Li2TaNbO6 (space group R-3), +4.5% uniaxial strain along [0001], other dimensions held | MACE-MPA-0+D3(BJ) (machine-learned potential) | strain energy: 16.95 meV atom⁻¹ | σ_uniaxial (tensile > 0): 11.14 GPa
Mo3SnS8, sheet | LDA (remark: doubtful: it includes the strain energy of another functional's geometry) | formation enthalpy: -0.63 eV per atom
hexagonal RbAu₅ (space group P6/mmm), +5.4% shear strain between [1-100] and [11-20] | vdW-DF-cx | average DOS within approximately ±0.2 eV of the Fermi level: 0.204 states/eV per atom
Pb3S2Se (space group I4/mmm), +2.4% biaxial strain in the (001) plane | SevenNet-l3i5 (machine-learned potential) | atomic volume: 29.2 Å3/atom
trigonal W₂NbCrN₄ (space group P3m1), +1% biaxial strain in the (0001) plane | CHGNet 0.3.0 (machine-learned potential) | strain energy: 2.655 meV atom⁻¹ | average in-plane stress (tensile positive): 4.044 GPa
orthorhombic TiF₂Br₂ (space group Cmmm), -1% biaxial strain in the (010) plane | PET-OMAD-S+D3(BJ) (machine-learned potential) | strain energy: 2.473 meV atom⁻¹ | average in-plane stress (tensile positive): -1.755 GPa
Co2AlCu (space group P-6m2), on the lattice of Co2NiCu | LDA | average DOS within approximately ±0.2 eV of the Fermi level: 1.187 states/eV per atom | average band velocity magnitude at EF: 2.390 10⁵ m/s | spin polarisation near the Fermi level: -32.61 % | largest local magnetic moment (spin contribution): 0.381 Bohr magnetons
cubic ZnTe (zinc telluride) (space group F4̄3m), +3% biaxial strain in the (001) plane | PBEsol (remark: doubtful) | total (electronic + ionic) dielectric constant: 11.9 [measured: unstrained ZnTe (F-43m): static permittivity = 10.1 (300 K)]